DFT results

rev-vdW-DF2 gives Sn(NMe2)4 adsorbed on bare RuAl(110) (non-dissociative adsorption, θ = 1.00 nm⁻²) (remark: the same calculation in r2SCAN+rVV10 missed its lab check; partly dissociated, with a bond stretched by over 18%; at best metastable, as a reacted form is lower in r2SCAN+rVV10) a binding energy to the surface (negative if bound) of -2.98 eV.
GGA-PBEsol predicts that wurtzite-type AlN with magnesium substituted on 12.5% and molybdenum on 4.17% of the cation sites (stress-free, Al40Mg6Mo2N48 SQS supercell, one configuration, monodomain) (remark: the same calculation in r2SCAN+rVV10 missed its lab check) has a piezoelectric strain coefficient d33 of 10.5 pm/V, a piezoelectric strain coefficient d31 of -3.9 pm/V, a piezoelectric strain coefficient d15 of -3.0 pm/V and a d33,f (clamped film, along c) of 7.36 pm/V.
rev-vdW-DF2 gives the loss of H from cyclo[CH2CHCHCHCHCH](a) to yield C6H6(a) + H(a) on Ir(111) a dTS(C-H), breaking bond of 1.50 Å, an absolute value of the transition-state imaginary frequency, frozen slab of 803 1/cm, a net adsorbate charge at the transition state from Bader analysis of -0.04 e and a ZPE correction to the forward barrier of -0.13 eV.
r²SCAN predicts that an O atom (bonded to 1 In, 2 Ga and 1 Zn; 3.96 Å from the defect) at an O vacancy holding one H (charge +1; as H on metal; the missing O was bonded to 1 Ga and 3 Zn; nearest metals Ga at 1.7 Å, Zn at 2.1 Å, Zn at 2.1 Å, Zn at 2.3 Å and Ga at 3.0 Å) in amorphous multicomponent oxide with In, Ga and Zn cations in a mole ratio of 1:3:2 (remark: not checked against measurements; a learned potential made the glass; without the cell's charged background, about 0.2 eV higher per unit of positive charge; with the core hole its sign may differ) has an initial-state contribution to the O 1s binding energy shift from the average over O atoms in the defect-free film of 0.32 eV and an initial-state O 1s core-level shift (CLS) from the same atom's binding energy in the pristine structure of 0.32 eV.